## Pd5Cu5B2 in F-43m
r2SCAN meta-GGA results
spectral width of the hyperbolic region: 0.00 eV
CIELAB chroma: 4
lightness index L*: 81
red–green coordinate a*: 2
b* component in CIE L*a*b* color space: 3
smallest principal value of ħω_p: 3.15 eV

## ZnVN2 (111) surface in I-42d, No. 122
r2SCAN meta-GGA results
E_surf: 1.4 J m-2

## TaWB2 in Imma, No. 74
r2SCAN meta-GGA results
crystal density: 14.91 g/cc
signed distance to the hull of all other phases (positive above): 8 meV atom⁻¹
cohesive energy per atom: 7.71 eV atom⁻¹
density of states at the Fermi level: 0.34 per eV per atom

## Zr4Nb4Ni in C2/m, No. 12
DFT (PBEsol) results
logarithmic average phonon frequency ω_log: 13.2 meV
λL (clean limit): 87 nm
clean-limit coherence length: 11 nm
superconducting gap variation over the Fermi surface: 21 %
λ × mean-squared phonon energy: 291 meV²